DFT results

r2SCAN+rVV10 predicts that CsCl-type caesium bromide in Pm-3m (T = 300 K) has a frequency ω at which the normalized cumulative κ<sub>L</sub> of 100 nm grains reaches 50% of 47 1/cm and a frequency ω at which the normalized cumulative κ<sub>L</sub> of 100 nm grains reaches 90% of 73 1/cm.